r2SCAN+rVV10 gives C20H12Cl4N2 (P21/c) a field gradient Vzz (N) of -9.76 ×10²¹ V/m², a field gradient's asymmetry (N) of 0.29, a quadrupole coupling size (N) of 4.82 MHz and a highest NQR line (N) of 3.96 MHz.
r2SCAN predicts that BaMgPd₂ (R3̄m, No. 166) has a field gradient Vzz (Ba) of -12.7 ×10²¹ V/m², a field gradient's asymmetry (Ba) of 0.00, a quadrupole coupling size (Ba) of 72.5 MHz, a highest NQR line (Ba) of 36.2 MHz, a field gradient Vzz (Mg) of 2.65 ×10²¹ V/m² and a field gradient's asymmetry (Mg) of 0.00.